rhombohedral ordered In$_{0.8}$Al$_{0.2}$P (R3m), (10$\bar{1}$0) plane strained biaxially by +2.4%, remaining dimensions unchanged | GGA-PBE | hole mass (harmonic mean over directions) 0.118 m_e | energy relative to the unstrained cell 12.86 meV/atom | mean in-plane stress, positive in tension 3.264 GPa
trigonal ordered Ga$_{0.5}$Al$_{0.5}$P (P3m1) | r²SCAN | lattice constant a 3.865 Å | lattice constant c 18.93 Å | density 3.227 g/cm³ | mean distance to the nearest neighbour 2.365 Å
Sr3MgFe2O6 (P4/mmm) | GGA-PBEsol | formation energy -2.18 eV/atom
beta-Sn$_{3}$N$_{4}$, uniaxial strain ε = -3% along [0001] | CHGNet 0.3.0+D3(BJ) (machine-learned potential) | volume 16.9 Å³/atom
orthorhombic Ba$_{2}$OBr$_{2}$ (Ibam) | r²SCAN | calculated smallest direct gap 3.771 eV
orthorhombic AlB$_{3}$N$_{3}$As (Pmm2) | PBE+D3(BJ) | volume 17.5 Å³/atom
monoclinic Ni$_{3}$Au$_{3}$Sn$_{2}$ (Pm), using the Ni$_{3}$Cu$_{3}$Sn$_{2}$ cell parameters | r²SCAN | density of states within about 0.2 eV of the Fermi level 0.400 states/eV per atom
BiInSe$_{2}$Te, nanosheet | HSE06@PBE | calculated smallest direct gap 1.725 eV
Ge2STe (Pm) | SCAN (remark: doubtful: the gap is so narrow that the bands may be inverted) | mean electron effective mass 0.29 m_e
trigonal PbSiC$_{2}$ (P3m1) | GGA-PBEsol (remark: doubtful: it includes the strain energy of another functional's geometry) | formation energy 0.86 eV/atom
tetragonal SiTeH$_{2}$ (P4/mmm) | PET-OMAD-S (machine-learned potential) | lowest optical phonon at the zone centre (negative if imaginary) -50.40 cm⁻¹
tetragonal Na$_{3}$V$_{6}$N$_{11}$ (P4bm) | LDA | hole mass (harmonic mean over directions) 1.686 m_e